Computed values

polar Pca2₁ Hf₀.₅Zr₀.₅O₂ with cation-site fractions of 12.5% Lu and 12.5% Ta, unstressed, disorder represented by a single Hf₁₂Zr₁₂Lu₄Ta₄O₆₄ quasirandom cell by r²SCAN+rVV10 => mean Bader charge of Lu 2.22 e, mean Bader charge of Hf 2.73 e, mean Bader charge of Zr 2.69 e, mean Bader charge of Ta 3.04 e, mean Bader charge of O -1.34 e